Computed values

Si, C_i–B_Si complex, charge 0, spin 1/2, about C2v symmetry, nucleus: Si with 1 C at 1.87 Å and 3 Si at 2.34 to 2.44 Å, 1.87 Å from the atom with the most spin, mean of 2 alike by HSE06 (remark: the isotropic part lacks core polarization) -> isotropic hyperfine interaction with the ²⁹Si nucleus 28.8 MHz, b(²⁹Si) (A∥ = a + 2b) 0.66 MHz
beta-Si3N4 (P63/m), C on Si's site next to O on N's site, charge -2, spin 1/2, on the N site with 3 Si at a mean 1.74 Å, about C1 symmetry, nucleus: Si with 1 O at 1.64 Å, 3 N at 1.75 to 2.08 Å and 1 C at 1.95 Å, 1.95 Å from the atom with the most spin by r2SCAN on HSE06 geometries (remark: the isotropic part lacks core polarization) -> isotropic hyperfine interaction with the ²⁹Si nucleus 41.4 MHz, b(²⁹Si) (A∥ = a + 2b) 1.98 MHz
4H-CSi, point defect W_i, 4H polytype, charge +3, spin 1/2, about Cs symmetry, nucleus: Si with 4 C at 1.77 to 2.04 Å and 1 W at 2.33 Å, 2.33 Å from the atom with the most spin, mean of 2 alike by DD-PBE0 on HSE06 geometries (remark: the isotropic part lacks core polarization) -> isotropic hyperfine interaction with the ²⁹Si nucleus 13.7 MHz, b(²⁹Si) (A∥ = a + 2b) -1.79 MHz
alpha-quartz O2Si (P3_221, #154), N_O–Al_Si complex, charge +1, spin 1/2, about C1 symmetry, nucleus: Si with 4 O at 1.58 to 1.73 Å, 2.84 Å from the atom with the most spin by PBEsol on HSE06 geometries (remark: the isotropic part lacks core polarization) -> isotropic hyperfine interaction with the ²⁹Si nucleus 7.93 MHz, b(²⁹Si) (A∥ = a + 2b) -0.50 MHz